compound  method  result
monolayer BiOCl on TiN(100)  r²SCAN+rVV10  unrelaxed W$_{sep}$ 0.542 J/m2; equilibrium interlayer distance d$_{eq}$ 2.897 Å; WF of the contact 2.890 eV; ΔE$_{vac}$ on adding the sheet 1.201 eV
P63/mmc Sm(0001) on F-43m HfPdSn(110)  r²SCAN+rVV10  shortest distance across the interface 2.83 Å; interface dipole potential -0.90 eV